Computed values

Crystal; System; Functional; Bond length from Ru to the ligand's phenolic O [Å]; Shortest Ru–O(aqua) bond length [angstrom]; Longest Ru–OH2 bond length [angstrom]
[Ru(C6H4O2)(H2O)4] in water; "octahedral, singlet, ligand bound by 2 phenolic O; ligand, in any protonation state: catecholate"; B3LYP-D4/C-PCM with no outer waters; 2.066; 2.152; 2.209